Simulation summary

Task: estimate the SCAN result for CsScSe2 (space group R3m, rhombohedral).
Answer: hole mass (harmonic mean over directions) 0.483 m_e

Task: estimate the r²SCAN result for ordered Sn0.25Si0.75O2 (space group Pmmm, orthorhombic).
Answer: hole mass (harmonic mean over directions) 1.395 m_e, shear modulus (Hill average) 167.8 GPa, Young's modulus (Hill average) 419.1 GPa, Poisson's ratio (Hill average) 0.249 and longitudinal speed of sound in a polycrystal 9.880 km/s

Q: What does GGA-PBEsol give for LiYS2 (space group P-3m1)?
A: The hole mass (harmonic mean over directions) is 0.531 m_e, the shear modulus (Hill average) is 28.35 GPa, the Young's modulus (Hill average) is 71.02 GPa, the elastic constant C11 is 119.1 GPa and the elastic constant C12 is 34.72 GPa.

Q: What does r2SCAN-L give for Cs2NaTa3O9 (space group P-3m1, trigonal) (remark: doubtful)?
A: The hole mass (harmonic mean over directions) is 1.559 m_e.

Task: estimate the WC result for GaAl5P3As3 (space group P3m1, trigonal).
Answer: hole mass (harmonic mean over directions) 0.253 m_e

Q: What does TPSS give for B5N2P2As (space group I-4m2, tetragonal) (remark: doubtful: the gap is so narrow that the bands may be inverted)?
A: The hole mass (harmonic mean over directions) is 0.262 m_e.

Q: What does MGGAC give for NaLiNb2O4 (space group P-6m2, hexagonal) (2/2 SL)?
A: The hole mass (harmonic mean over directions) is 0.694 m_e.

Task: estimate the GGA-PBEsol result for Na2SnCl4F2 (space group C2/m, monoclinic) (remark: doubtful).
Answer: hole mass (harmonic mean over directions) 2.141 m_e